Computed values

VAu$_{5}$BeSb$_{3}$ in #83 | r2SCAN+rVV10 | net magnetic moment: 0.00 μB per atom
Ti2N2S in P63/mmc | DFT (r2SCAN) | net magnetic moment: 0.00 μB per atom
CaTiRhAgBi$_{3}$ in #6 | DFT (r2SCAN) | net magnetic moment: 0.00 μB per atom
Cs2MgTe2 in P42/mcm | r2SCAN+rVV10 | net magnetic moment: 0.00 μB per atom
CdZnSn$_{2}$Sb$_{4}$ in #112 | r2SCAN+rVV10 | net magnetic moment: 0.00 μB per atom
VSeF$_{2}$ in #2 | r2SCAN+U+rVV10 (remark: the magnetic order is undecided) | net magnetic moment: 0.00 μB per atom
GaSiO$_{2}$ in #1 | DFT (r2SCAN) | net magnetic moment: 0.00 μB per atom
Ti$_{4}$Mn$_{5}$NiSi$_{2}$ in #38 | DFT (r2SCAN) | net magnetic moment: 0.40 μB per atom
Li$_{3}$MgTi$_{6}$V$_{2}$N$_{12}$ in #2 | DFT (r2SCAN) | net magnetic moment: 0.00 μB per atom
marinite Li$_{2}$Mn(SO$_{4}$)$_{2}$ | hybrid DFT (HSE06) | net magnetic moment: 0.00 μB per atom
Li$_{3}$IrO$_{3}$ in #71 | DFT (r2SCAN) | net magnetic moment: 0.00 μB per atom
InAlSi$_{2}$S$_{6}$ in #140 | DFT (r2SCAN) | net magnetic moment: 0.00 μB per atom
BaU2O6 in Pbcn | r2SCAN+U | net magnetic moment: 0.00 μB per atom
Gd$_{3}$TiO$_{6}$ in #1 | r2SCAN+U (remark: the magnetic order is undecided) | net magnetic moment: 0.67 μB per atom
Hf$_{5}$Fe$_{2}$Cu in #99 | DFT (r2SCAN) | net magnetic moment: 0.01 μB per atom
RbSnSb in #186 | DFT (r2SCAN) | net magnetic moment: 0.00 μB per atom
KY$_{2}$NiO$_{4}$ in #12 | r2SCAN+U | net magnetic moment: 0.00 μB per atom
TiMo$_{2}$Be$_{2}$C$_{4}$ in #166 | DFT (r2SCAN) | net magnetic moment: 0.00 μB per atom
Ba$_{2}$(AsO$_{4}$)F in #58 | DFT (r2SCAN) | net magnetic moment: 0.00 μB per atom
Cu$_{2}$CrO$_{5}$ in #12 | r2SCAN+U (remark: the magnetic order is undecided) | net magnetic moment: 0.00 μB per atom
Ni2ZrO5 in R-3m | r2SCAN+U | net magnetic moment: 0.00 μB per atom
NaSiON in #33 | DFT (r2SCAN) | net magnetic moment: 0.00 μB per atom
DyTiGe$_{3}$ in #194 | DFT (r2SCAN) (remark: 4f moments left out) | net magnetic moment: 0.00 μB per atom
LiTiPtAl in #216 | DFT (r2SCAN) | net magnetic moment: 0.00 μB per atom
Cu2MoO6 in C2/c | DFT (r2SCAN) | net magnetic moment: 0.00 μB per atom
SmRb3Sb2 in No. 72 | r2SCAN+rVV10 (remark: 4f moments left out) | net magnetic moment: 0.00 μB per atom
Ba3Sb2P4 in P21/c | DFT (r2SCAN) | net magnetic moment: 0.00 μB per atom
BiNbSbSe$_{6}$ in #11 | r2SCAN+rVV10 | net magnetic moment: 0.00 μB per atom
Fe$_{4}$Be$_{23}$B$_{4}$ in #166 | DFT (r2SCAN) (remark: the magnetic order is undecided) | net magnetic moment: 0.03 μB per atom
K$_{2}$Pr$_{2}$Sb$_{2}$O in #139 | DFT (r2SCAN) (remark: 4f moments left out) | net magnetic moment: 0.00 μB per atom
MgFe2O4 in R-3m | DFT (r2SCAN) | net magnetic moment: 0.00 μB per atom [expt.: MgFe2O4 (spinel, Fd-3m): saturation moment per atom 0.157 μB (0 K)]
MgFeGa in #129 | DFT (r2SCAN) | net magnetic moment: 0.00 μB per atom